First-principles data

compound	symmetry	theory	result
In$_3$VO$_6$	No. 148	r2SCAN+U	ρ$_{calc}$ 6.58 g cm⁻³; decomposition energy ΔE$_d$ (compound minus competing phases) 31 meV atom⁻¹
Zr8O3N2	C2/m	r²SCAN	surface energy of the most stable facet and termination 1.44 J m⁻²; electron work function for the energetically most favorable surface orientation and termination 4.18 eV